Q: What does DFT (r2SCAN) give for interstitial Zn in Nb3AlC2 [P63/mmc]?
A: The E<sub>b</sub> of one added Zn atom is -1.12 eV, the voltage for inserting one zinc atom is -0.56 V, the volume change on inserting one Zn atom is 8.0 Å^3 and the change in total magnetization of the cell upon insertion of one Zn atom is 0.00 Bohr magnetons.

Task: estimate the RPBE result for the (112) surface of Y4Bi2O [I4/mmm] (remark: on the YBi side of (112), with the saddle 1.59 eV below the gas).
Answer: E<sub>a</sub>(N<sub>2</sub>(g) dissociative adsorption, RPBE) 0.00 eV

Q: What does DFT (r2SCAN) give for monoclinic Y<sub>4</sub>C<sub>7</sub> [P2<sub>1</sub>/c]?
A: The K<sub>0</sub> is 118 GPa.

Q: What does G0W0 with spin-orbit coupling give for tetragonal AgCd<sub>2</sub>AlTe<sub>4</sub> [I-42m]?
A: The theoretical band gap E<sub>g</sub> is 1.8 eV.

Q: What does DFT (r2SCAN) give for tetragonal Ta<sub>4</sub>Co<sub>5</sub> [I4/mmm]?
A: The modulus of rigidity (G) is 87 GPa and the Young's modulus (Y) is 231 GPa.

Task: estimate the r2SCAN+rVV10 result for tetragonal ordered Mg<sub>0.5</sub>Zn<sub>0.5</sub>Se [P-4m2].
Answer: elongation of the equilibrium morphology 1, Wulff shape flatness 1.03, percentage area of the main crystallographic form in the equilibrium habit 63 %, mean surface energy of the equilibrium morphology 0.59 J/m^2, E<sub>form</sub> (5 nm NP) -1.004 eV/atom and degree of sphericity of the equilibrium crystal habit 0.91

Task: estimate the HSE06 with spin-orbit coupling where it matters, at 300 K result for hexagonal Ba<sub>3</sub>MgSb<sub>2</sub>O<sub>9</sub> [P6<sub>3</sub>/mmc].
Answer: electron density-of-states effective mass (HSE06) 0.39 m_0

Q: What does RPBE give for a monoclinic Na<sub>6</sub>GaAs<sub>3</sub>(001) slab [P2<sub>1</sub>/c] (remark: relaxed again to a volume 11% larger than its try's)?
A: The oxygen adsorption energy calculated with the RPBE functional is 0.25 eV, the CO adsorption energy (RPBE) is -0.18 eV and the ΔE(*O) − ΔE(*CO) (GGA-RPBE) is 0.43 eV.

Q: What does DFT (r2SCAN) give for a neutral Y monovacancy in hexagonal YRh<sub>3</sub>B<sub>2</sub> [P6/mmm] (Y-rich)?
A: The energy of formation is 3.8 eV.

Task: estimate the hybrid DFT (HSE06) result for CaSbO3 [R3].
Answer: theoretical lowest direct bandgap 3.53 eV and theoretical band-gap energy (incl. SOC) 3.42 eV

Q: What does derived from HSE06, and from the study of a defect (r2SCAN+rVV10, against HSE06's band edges, with one trapped carrier's self-interaction removed) give for a Ga substitutional on Mg in zinc-blende MgSe?
A: The ionized Ga defect formation energy at E<sub>F</sub> = E<sub>CBM</sub> is 1.98 eV.

Q: What does DFT (r2SCAN) give for a tetragonal Sc<sub>2</sub>Co<sub>5</sub>GaB<sub>2</sub>(111) slab [P4/mbm]?
A: The surface energy per unit area is 2.5 J/m^2.

Task: estimate the DFT (r2SCAN) result for YGa3N4 [Cm].
Answer: hydrogenic donor ionization energy E<sub>D</sub> 19.1 meV, orbit radius of a donor electron in the hydrogenic model 31.8 angstrom and total (electronic + ionic) dielectric constant ε<sub>0</sub> for screening of a point charge 11.9

Q: What does DFT (r2SCAN) give for the (310) surface of Ta [Im-3m]?
A: The surface energy per unit area is 2.8 J/m^2.
In the lab, Ta (bcc, Im-3m) shows a mean surface energy of 2.8 J/m².

Q: What does DFT (r2SCAN) give for a neutral Pr vacancy in Pr3Ir4Si4 [Immm] (Pr-rich)?
A: The energy of formation is 4.3 eV.

Q: What does DFT (r2SCAN) give for tetragonal Na<sub>7</sub>Ti<sub>16</sub>O<sub>32</sub> [I-42m] (remark: the magnetic order is undecided)?
A: The magnetic moment is 0.1 Bohr magnetons per atom.

Task: estimate the DFT (r2SCAN) result for a neutral Pd monovacancy in hexagonal LaPdSn [P6<sub>3</sub>/mmc] (Pd-rich).
Answer: energy of formation 1.6 eV

Q: What does DFT (r2SCAN) give for a rhombohedral NaInSe<sub>2</sub>(10-11) slab [R-3m]?
A: The surface energy per unit area is 0.4 J/m^2.

Task: estimate the r2SCAN+rVV10 result for monoclinic In<sub>7</sub>BSe<sub>20</sub> [Cm].
Answer: formation energy -0.4 eV/atom

Task: estimate the DFT (r2SCAN) result for cubic Ni<sub>7</sub>RhSi<sub>16</sub> [Fm-3m].
Answer: modulus of rigidity (G) 57 GPa and Young's modulus (Y) 153 GPa

Q: What does DFT (r2SCAN) give for Eu2SiS4 [P21/m]?
A: The maximum local magnetic moment is 6.88 Bohr magnetons, the μ<sub>0M</sub> is 0.98 T and the energy gain of the FM state over the most stable alternative spin configuration is 2 meV per magnetic atom.

Q: What does hybrid DFT (HSE06) give for AgMg2AlS4 [I-42m]?
A: The theoretical lowest direct bandgap is 3.79 eV.

Q: What does DFT (r2SCAN) give for tetragonal ordered ScIn<sub>0.75</sub>Ga<sub>0.25</sub> [P4/mmm] (remark: the magnetic order is undecided)?
A: The maximum local magnetic moment is 0.41 Bohr magnetons, the μ<sub>0M</sub> is 0.00 T, the abs(P(E<sub>F</sub>)) is 0.00 % and the energy gain of the FM state over the most stable alternative spin configuration is -4 meV per magnetic atom.

Task: estimate the r2SCAN+rVV10 result for tetragonal Sc<sub>5</sub>Bi<sub>4</sub>Se [I4/m].
Answer: formation energy -1.0 eV/atom